| Crystal | Space group | Case | Theory | ρ [g/cm3] | DOS at the Fermi level [per eV per atom] |
|---|---|---|---|---|---|
| TiNbNi2 | Pm | no spin | r²SCAN | 7.89 | 0.939 |